Computed values

- ZrCo2Pt in P4/mmm: DFT-r2SCAN total magnetic moment per atom 0.5 μB per atom
- NaCu4(AsO4)3 in C2/c: DFT-r2SCAN total magnetic moment per atom 0.0 μB per atom